First-principles data

In(101)/wolframite-type ZnWO4(010) stack
functional: r2SCAN+rVV10 with HSE06 band edges
electron Schottky barrier: 0.44 eV

TiAl/AlGaN2(000-1)
functional: r2SCAN with HSE06 band edges
remark: this method failed its lab check
electron Schottky barrier: 1.08 eV
hole Schottky barrier: 3.10 eV

rhombohedral PrAlO3(10-11)/zircon-type TaBO4(110) heterointerface
functional: r2SCAN+rVV10 with HSE06 band edges
remark: 4f levels left out
Ev(film) - Ev(substrate): 0.39 eV
Ec(film) - Ec(substrate): 0.54 eV

HfSeS/Mo0.25W0.75Se2 bilayer
functional: r2SCAN+rVV10 with HSE06 band edges
Ec(top layer) - Ec(bottom layer): -1.096 eV

rhombohedral RbDyS2(11-20)/tetragonal SnO(001) interface
functional: r2SCAN+rVV10
W_sep: 0.36 J/m²
shortest nearest-neighbor distance across the interface: 3.34 angstrom
potential step due to the interface dipole: -0.40 eV

In(101)/orthorhombic perovskite-type YAlO3(001) stack
functional: r2SCAN+rVV10
equilibrium interfacial distance d0: 2.31 angstrom

CdSe/InAs grown on InAs(110)
functional: HSE06 + SOC
Ev(first layer) - Ev(second layer): -0.801 eV
computed Eg(first layer): 1.382 eV
computed Eg(second layer): 0.300 eV

Pb(001)/ilmenite-type MgTiO3(0001) stack
functional: r2SCAN+rVV10
equilibrium interfacial distance d0: 2.53 angstrom

B in place of Ge or Si at the interface of Ge on Si(001), 1.69×10¹⁴ per cm²
functional: HSE06
total energy with the impurity replacing Si in the interior of Si minus that with it at the main interface site: 0.39 eV
energy on the substitutional site in the first atomic layer of Ge relative to the main interface site: 0.00 eV
energy at the substitutional site in the second Ge atomic layer relative to the main interface site: 0.04 eV
total energy with the impurity replacing Ge in the interior of Ge minus that with it at the main interface site: -0.13 eV

GaAs/In0.125Al0.1875Ga0.6875As0.125P0.375Sb0.5 on GaAs(001)
functional: HSE06 + SOC
Ec(second layer) - Ec(first layer): 0.259 eV
Ev(first layer) - Ev(second layer): -0.432 eV
computed Eg(first layer): 1.304 eV
computed Eg(second layer): 1.132 eV

post-perovskite CaPtO3(010)/cubic ZrO2(111) interface
functional: r2SCAN+rVV10
W_sep: 1.59 J/m²
shortest nearest-neighbor distance across the interface: 2.05 angstrom
potential step due to the interface dipole: 1.92 eV

Sb in place of Si at the interface of WSi2(110) on Si(001), 0.56×10¹⁴ per cm²
functional: r2SCAN
remark: a nearly equal site gives another shift; an idealized interface; this method failed its lab check
Schottky barrier height change for electrons relative to the clean interface: -0.06 eV

NbO/diamond(001)
functional: r2SCAN with HSE06 band edges
remark: this method failed its lab check
electron Schottky barrier: 4.17 eV
hole Schottky barrier: 1.13 eV

film of largely disordered Sc3Ti on a-ZrO2, interfacial oxygen 4.5 nm⁻²
functional: r2SCAN
remark: a learned potential made the glass; this method failed its lab check
effective work function: 3.419 eV

Pna21 BiInO3(100) on Fd-3m Ge(110)
functional: r2SCAN+rVV10 with HSE06 band edges
Ev(film) - Ev(substrate): -2.45 eV

tetragonal InGaAs2(112) [zincblende (110)]/cubic InAs(110) heterointerface, coincidence cell 2
functional: HSE06
remark: not checked against measurements
Ev(film) - Ev(substrate): 0.03 eV
Ec(film) - Ec(substrate): 0.33 eV

film of crystalline Al3Hf on a-ZrO2, interfacial oxygen 2 nm⁻²
functional: r2SCAN with HSE06 band edges
remark: a learned potential made the glass; doubtful
hole Schottky barrier: 4.301 eV

film of crystalline NbZrC2 on a-ZrO2, interfacial oxygen 4.5 nm⁻²
functional: r2SCAN with HSE06 band edges
remark: a learned potential made the glass; doubtful
hole Schottky barrier: 4.241 eV

orthorhombic Bi2TeO6(010)/rock-salt CdO(100) heterointerface
functional: r2SCAN+rVV10 with HSE06 band edges
Ev(film) - Ev(substrate): -0.25 eV
Ec(film) - Ec(substrate): 1.84 eV

ZrC on GaN(0001)
functional: r2SCAN with HSE06 band edges
remark: this method failed its lab check
electron Schottky barrier: 0.58 eV
hole Schottky barrier: 2.58 eV

Sr(001)/C(111) (diamond type) stack
functional: r2SCAN+rVV10
remark: this method failed its lab check
W_sep: 1.34 J/m²
min(W_sep, 2γ_metal): 0.84 J/m²
wetting angle: 0 °

P63/mmc Ti(10-10) on P42/mnm SnO2(101)
functional: r2SCAN+rVV10
remark: this method failed a lab check: work of separation
W_sep: 6.44 J/m²

orthorhombic NiSi(011)/tetragonal Nb3B2(100) interface
functional: r2SCAN+rVV10
W_sep: 4.97 J/m²
shortest nearest-neighbor distance across the interface: 2.05 angstrom
Φ(film) − Φ(substrate): 1.45 eV

tetragonal CdSnP2(100)/cubic Ba2MgWO6(100) interface
functional: r2SCAN+rVV10
W_sep: 0.64 J/m²
shortest nearest-neighbor distance across the interface: 1.64 angstrom
potential step due to the interface dipole: 2.60 eV